Computed values

[LDA] tetragonal AlB4N5 (space group #82) (remark: doubtful: it includes the strain energy of another functional's geometry): formation energy per atom = -1.70 eV/atom